Calculated properties

CdGeI₄ (C2/m) was studied in r²SCAN+D4, where its density equals 5.25 g/cm³ and its energy above competing phases equals 5 meV/atom. Within PBE, SrSeO₃ (P2₁3) is found to have a density of 4.10 g/cm³, an energy above competing phases of 27 meV/atom and a cohesive energy of 4.59 eV/atom. ZrCl₂ (P3m1) was studied in r²SCAN+D4, where its density equals 4.14 g/cm³, its energy above competing phases equals 117 meV/atom and its states at Fermi level equals 0.27 per eV per atom. Within r²SCAN+rVV10, NaCu2InI6 (C2/m) is found to have a density of 5.17 g/cm³, an energy above competing phases of 29 meV/atom and a cohesive energy of 2.65 eV/atom. Within r2SCAN, Ba₃Cu₂S₂F₄ (Cmmm) is found to have a density of 4.70 g/cm³, an energy above competing phases of 15 meV/atom and a cohesive energy of 4.91 eV/atom. Within r²SCAN+U, LiFe₃V₂O₈ (C2/m) is found to have a density of 4.64 g/cm³ and an energy above competing phases of 3 meV/atom. Mn₂FeCl₆ (P2₁2₁2) was studied in r²SCAN+U, where its density equals 3.14 g/cm³ and its energy above competing phases equals 21 meV/atom. Within r2SCAN, AgTaF₆ (P4₂/mcm) is found to have a density of 5.69 g/cm³, an energy above competing phases of -41 meV/atom and a cohesive energy of 4.98 eV/atom. Within r2SCAN, Mn₅O₄ (C222) is found to have a density of 4.88 g/cm³, an energy above competing phases of 41 meV/atom and a cohesive energy of 4.71 eV/atom. EuNi₂Ge₂ (I4/mmm) was studied in PBE, where its density equals 8.00 g/cm³, its energy above competing phases equals -36 meV/atom, its cohesive energy equals 4.38 eV/atom and its states at Fermi level equals 0.99 per eV per atom. Cs4SnSeCl4 (C2/m) was studied in r²SCAN+rVV10, where its density equals 3.99 g/cm³, its energy above competing phases equals 93 meV/atom and its cohesive energy equals 3.33 eV/atom. Within r2SCAN, ErBrF₂ (P4₂/mnm) is found to have a density of 5.46 g/cm³ and an energy above competing phases of 65 meV/atom.